First-principles data

[PBEsol on r²SCAN+rVV10 geometries] a free-standing (100) film of 6 cation layers cut from polar orthorhombic (Pca21) Hf0.5Zr0.5O2, polar axis c, Hf and Zr in alternate planes, 1×2 cell, bare, doped with 1 Mg for Hf and 1 O vacancy per 51 Å² cell, dopants in the second cation layer at the face with the lower vacuum level before doping (remark: the same calculation in r2SCAN+rVV10 missed its lab check; the doped film is only metastable with the dopants in the middle; includes a rearrangement of a face with the dopants in the middle): Mg segregation energy relative to the central layer of the film, negative for favorable segregation = -0.610 eV per Mg